| Compound | System | Method | Remark | Result |
|---|---|---|---|---|
| pair of neutral As and Te atoms in vacuum | lowest electronic state found, spin-unrestricted | scalar-relativistic ωB97M-V | unlike r2SCAN's | N↑ − N↓ at 0.7 Å separation 1 |
| bare α-Al2O3(0001) | ordered monolayer of the phosphonic acid C11H25O4P (R-PO(OH)2 → RPO3H* + H*, R = 11-hydroxyundecyl, H* on a surface anion) | rev-vdW-DF2 | not checked against measurements; a small difference, which magnifies errors; at one density or more, protons moved, so the layer isn't quite the equation's product; at one density or more, includes a rearrangement of the surface | ΔE_rxn per additional molecule for a coverage change from 2.56 to 3.41 nm⁻² (exothermic if negative) -2.4 eV; ΔE_rxn per additional molecule for a coverage change from 3.41 to 5.11 nm⁻² (exothermic if negative) -3.9 eV |